Calculated properties

Formula, Space group, Case, Functional, Remark, Highest zone-center phonon [cm⁻¹]
PtAu2, C2/m, -2.4% uniaxial strain along [100], EAM (force field), without LO-TO splitting, 141